First-principles data

LiSn2F9 [P-3c1] by r2SCAN meta-GGA => formation energy from the elements -2.8 eV/atom
Pd3AuN [Pm-3m], (1 1 1)-oriented surface by r2SCAN meta-GGA => work function Φ 5.3 eV
K2Ag [P63/mmc], (10-11) surface by r2SCAN+rVV10 => surface energy σ 0.0 J m⁻²
MgZnAl2O5 [P3m1] by TASK => calculated TASK lowest direct band gap minus fundamental band gap 0.00 eV
BaTa8C8 [P-42m] by r2SCAN meta-GGA => V/N 15 Å3/atom
Ca3SnBr8 [R-3m] by r2SCAN+rVV10 => formation energy from the elements -1.9 eV/atom
Cd(NH3)4C2O4 [P-1] by r2SCAN+rVV10 => shear modulus G 6 GPa, Young's modulus E 17 GPa
CaLaTaO4F2 [C2/c] by r2SCAN meta-GGA => magnetic moment 0.0 μB per atom
vaterite-type lutetium borate [C2/c] by HSE06 hybrid DFT => calculated lowest direct bandgap 7.49 eV, calculated electronic band gap E_g with SOC included 7.41 eV
Y4ON [P21/m] by revTPSS => magnetic moment 0.0 μB per atom
CoCu6Sn6Sb2 [P-3m1] by r2SCAN meta-GGA => formation energy from the elements 0.1 eV/atom
Ac2Se3 [Pnma] by r2SCAN meta-GGA => D_calc 7.33 g/cm³, energy above the convex hull of competing phases -107 meV atom⁻¹, E_coh 5.31 eV/atom
Zr2Mo3C5 [Cmcm] by r2SCAN meta-GGA => D_calc 7.86 g/cm³, energy above the convex hull of competing phases 77 meV atom⁻¹, E_coh 7.05 eV/atom, total DOS at the Fermi energy 0.26 per eV per atom
Be2GaSi2N5 [P2_1], (1 0 -1)-oriented surface by r2SCAN meta-GGA => surface energy σ 1.6 J m⁻²
Ca2DyTaO6 [P21/c], (112) surface by r2SCAN meta-GGA => surface energy σ 1.3 J m⁻²
Y2Ru3Ge5 [P4/mnc] by r2SCAN meta-GGA => magnetic moment 0.0 μB per atom